Computed values

DFT (PBEsol) predicts that RuAg2Co2 (space group I4mm) has a magnetic moment of 0.53 μB per atom.

DFT (r2SCAN) predicts that Co2Ta (space group Fd-3m) (+0.75% (001) biaxial strain) has a magnetic moment of 1.05 μB per atom.

DFT (PBEsol) gives CuCoTi2 (space group I4/mmm) a magnetic moment of 0.10 μB per atom.

SOGGA predicts that Ni3CoRu6 (space group P4mm) ((001) plane strained biaxially by -3.6%, remaining dimensions unchanged) (remark: doubtful) has a magnetic moment of 0.08 μB per atom.

hybrid DFT (HSE06) predicts that MnCr3O8 (space group Cm) has a magnetic moment of 0.75 μB per atom.

hybrid DFT (HSE06) gives GaCoRbF6 (space group P-31c) a magnetic moment of 0.33 μB per atom.

DFT (r2SCAN) predicts that Y3TiO (space group Pm-3m) (on the lattice of Y3ZrO) has a magnetic moment of 0.61 μB per atom.

DFT-LDA gives GaCu2Fe (space group P4/mmm) a magnetic moment of 0.34 μB per atom.

DFT-LDA gives AgMnS2 (space group P63/mmc) a magnetic moment of 0.51 μB per atom.

DFT (PBEsol) predicts that Ag3ZnCu2Gd6 (space group I4mm) has a magnetic moment of 3.59 μB per atom.

DFT (PBEsol) gives SmAgO2 (space group R-3m) a magnetic moment of 1.25 μB per atom.

DFT (r2SCAN) predicts that Sn2ZnNi9 (space group P4/mmm) has a magnetic moment of 0.16 μB per atom.

DFT (r2SCAN) predicts that U2KS6 (space group Immm) (remark: doubtful: this method may have relaxed the cell to another structure than the given one) has a magnetic moment of 0.56 μB per atom.

DFT (PBEsol) predicts that Sn4ZnMn3La2 (space group P-4m2) (with the lattice vectors of La2Mn3ZnGe4) has a magnetic moment of 0.70 μB per atom.

PBEsol+U gives VTiO3 (space group R3c) a magnetic moment of 0.00 μB per atom.

DFT-LDA gives UGe2 (space group Cmmm) ((100) plane strained biaxially by +4.5%, remaining dimensions unchanged) a magnetic moment of 0.57 μB per atom. In the lab, unstrained UGe2 (Cmmm) shows a saturation moment per atom of 0.467 μB (low temperature).

r2SCAN+SOC predicts that Mn3TaHf2 (space group R-3m) has a magnetic moment of 0.68 μB per atom.

TM gives RbUO3 (space group Pm-3m) a magnetic moment of 0.20 μB per atom.

DFT (PBEsol) predicts that UCo6Ge6 (space group P6/mmm) (+2.4% uniaxial strain along [11-20]) (remark: doubtful) has a magnetic moment of 0.18 μB per atom.

hybrid DFT (HSE06) predicts that CoTiO3 (space group R-3) (remark: not the ground state) has a magnetic moment of 0.00 μB per atom.

DFT (PBEsol) gives Fe2AgSbTe4 (space group Aem2) (remark: not the ground state) a magnetic moment of 0.69 μB per atom.

N12 predicts that NiPt4Co2Fe (space group P2/m) (+0.5% (100) biaxial strain) has a magnetic moment of 1.05 μB per atom.

DFT-LDA gives Al2RhCuCo4 (space group Cmmm) a magnetic moment of 0.23 μB per atom.

EV93 predicts that TiNa2In3O6 (space group C2/m) has a magnetic moment of 0.08 μB per atom.